Crystal & Space group & System & Functional & Result \\
\hline
BaCu4O4 & P4/nbm, no. 125 & - & r²SCAN+D3(BJ)-ATM & density of states within about 0.4 eV of the Fermi level 0.595 states/eV per atom; spin polarisation near the Fermi level -37.24 %; largest spin moment on one atom 0.375 μB \\
Ba3Ta2O7 & I4/mmm, no. 139 & - & SOGGA & density of states within about 0.4 eV of the Fermi level 0.253 states/eV per atom \\
Hf2ZrNbN4 & R-3m & Pb substituting for Zr, 1 in 4 & rev-vdW-DF2 & density of states within about 0.4 eV of the Fermi level 0.335 states/eV per atom \\
scandium monosulfide & P6_3/mmc, no. 194 & - & r2SCAN & density of states within about 0.4 eV of the Fermi level 0.416 states/eV per atom \\
Ti2Ta2Co & I4/mmm, no. 139 & neutral antisite titanium on the tantalum sublattice, 25 atoms per supercell & r2SCAN & density of states within about 0.4 eV of the Fermi level 1.036 states/eV per atom; spin polarisation near the Fermi level 5.51 %; largest spin moment on one atom 1.220 μB \\
NiRh2O4 & I41/amd & - & LDA & density of states within about 0.4 eV of the Fermi level 0.701 states/eV per atom; spin polarisation near the Fermi level -52.04 %; largest spin moment on one atom 1.229 μB \\
SrIrNi & Imma, no. 74 & iron replacing iridium, sublattice concentration 1/12 & r2SCAN & density of states within about 0.4 eV of the Fermi level 0.695 states/eV per atom; spin polarisation near the Fermi level -23.78 %; net spin moment of the cell 6.532 μB; largest spin moment on one atom 3.029 μB \\
D022 tantalum trialuminide & - & tungsten replacing tantalum, sublattice concentration 1/9 & PBEsol & density of states within about 0.4 eV of the Fermi level 0.215 states/eV per atom \\
Sc4Rh2CoZn & R-3m & Cu substituting for Rh, 1 in 8 & HSE12s & density of states within about 0.4 eV of the Fermi level 0.419 states/eV per atom \\
Ba2AgIn7 & C222, no. 21 & tin replacing indium (site 1 of 5), sublattice concentration 1/21 & r²SCAN+SOC & density of states within about 0.4 eV of the Fermi level 0.342 states/eV per atom \\
Ca3MgPd8 & R3m & Hf substituting for Ca (next to 3 Ca, 1 Mg and 12 Pd), 1 in 12 & mBEEF & density of states within about 0.4 eV of the Fermi level 0.582 states/eV per atom \\
Ba3Bi4O12 & Im-3, no. 204 & neutral bismuth monovacancy, 38 atoms per supercell & rev-vdW-DF2 & density of states within about 0.4 eV of the Fermi level 0.631 states/eV per atom \\